r2SCAN ΔSCF on HSE06 geometries run on SiO₂/Si(110) interface, Si atom (bonded to 1 O at 1.67 Å and 3 Si at 2.35 to 2.37 Å; 4.4 Å from the defect's centre; 0.6 Å into the Si from the interface) at interstitial H (charge -1; 4.5 Å into the Si from the interface) in a stack (remark: atoms' shifts narrowly missed their lab check; one small model of the interface; the frozen core made Si's shifts 12% too large in test molecules) finished: Si 2p CLS vs. the average BE inside defect-free Si = 0.50 eV